With rev-vdW-DF2, we obtain for substitutional Al at a site 1.2 Å below the Rh(110) surface an Al z-coordinate relative to the top atoms of the clean slab (positive towards vacuum) of -1.18 Å, an Al displacement from the ideal lattice site of 0.02 Å, a closest aluminum–rhodium contact distance of 2.58 Å, an atoms-in-molecules (AIM) charge of aluminum of 1.94 e and a max. host atom displacement of 0.05 Å. Calculations on Al in place of one Zr atom 1.1 Å below the Si-terminated ZrSi2(021) surface (axes c < a < b) with rev-vdW-DF2 yield an Al z-coordinate relative to the top atoms of the clean slab (positive towards vacuum) of -0.77 Å, an Al displacement from the ideal lattice site of 0.39 Å, a closest aluminum–silicon contact distance of 2.49 Å, an atoms-in-molecules (AIM) charge of aluminum of 1.48 e and a max. host atom displacement of 0.19 Å. With rev-vdW-DF2, we obtain for a substitutional aluminum impurity on a host site 2.3 Å below the stepped (321) face of molybdenum an Al z-coordinate relative to the top atoms of the clean slab (positive towards vacuum) of -2.36 Å, an Al displacement from the ideal lattice site of 0.04 Å, a closest aluminum–molybdenum contact distance of 2.69 Å, an atoms-in-molecules (AIM) charge of aluminum of 1.21 e and a max. host atom displacement of 0.19 Å. With rev-vdW-DF2, we obtain for Al in place of one Ti atom 1.3 Å below the Al-terminated Al3Ti(110) surface an Al z-coordinate relative to the top atoms of the clean slab (positive towards vacuum) of -0.90 Å, an Al displacement from the ideal lattice site of 0.36 Å, a distance from the Al atom to its nearest Al neighbor of 2.74 Å, an atoms-in-molecules (AIM) charge of aluminum of 0.02 e and a max. host atom displacement of 0.19 Å.